{"formula": "BaMnPF(101) surface", "sg": "P4/nmm", "xc": "DFT (r2SCAN)", "surface energy [J/m2]": 0.80}
{"formula": "Cu2Al2Te3S", "sg": "C2", "xc": "hybrid DFT (HSE06)", "energy of formation [eV/atom]": -0.60}
{"formula": "MnCuAl2", "sg": "P4/mmm", "xc": "DFT (r2SCAN)", "width of the hyperbolic range of photon energy [eV]": 0.00, "chroma C*": 2, "lightness L*": 80.8, "redness a*": 0.00, "yellowness b*": -2, "least plasma energy over polarisations [eV]": 4.44}
{"formula": "Sc2OsZn", "sg": "Fm-3m", "xc": "r²SCAN+rVV10", "net moment [μB/atom]": 0.00}
{"formula": "Hf4PdCu(010) surface", "sg": "Cmmm", "xc": "DFT (r2SCAN)", "work function [eV]": 4.33}
{"formula": "Sr3CdIrO6", "sg": "R-3c", "xc": "r²SCAN with the gap of HSE06, with independent particles", "film's extinction coefficient k at 248 nm": 0.40, "film's refractive index n at 248 nm": 2.19}
{"formula": "AgZn2AlTe4", "sg": "I-42m", "xc": "DFT (r2SCAN)", "energy of formation [eV/atom]": -0.50}
{"formula": "Sc3SeS2(010) surface", "sg": "Immm", "xc": "DFT (r2SCAN)", "surface energy [J/m2]": 0.50}